Task: estimate the optB88-vdW result for HfAu5 [P-62m].
Answer: V/N 18.4 A^3/atom

Q: What does DFT-PBEsol give for Co4ZrTaSi4 [Cmmm] (-1.6% biaxial strain in the (001) plane)?
A: The V/N is 12.5 A^3/atom.

Q: What does HSEsol give for AlIrTa [No. 74]?
A: The V/N is 14.9 A^3/atom.

Task: estimate the DFT-PBEsol result for CdSr2Sb2 [No. 36].
Answer: V/N 32.6 A^3/atom

Task: estimate the optB86b-vdW result for Ti2CSn [No. 166].
Answer: V/N 15.0 A^3/atom

Q: What does DFT-r2SCAN give for AlZn2BaGe [No. 44]?
A: The V/N is 21.8 A^3/atom.

Task: estimate the DFT-r2SCAN result for SnAg2MnTe4 [No. 121].
Answer: V/N 33.0 A^3/atom

Q: What does PET-OMat-S+D3(BJ) (machine-learned potential) give for ordered In2Se2.5S0.5 [No. 8]?
A: The V/N is 25.0 A^3/atom.